{"compound": "Fr2CuBrCl3", "space_group": "No. 107", "method": "r2SCAN+rVV10", "Cu-3d N(EF) per eV per Cu atom": 0.44, "Br-4p N(EF) per eV per Br atom": 0.062, "Cl-3p N(EF) per eV per Cl atom": 0.098}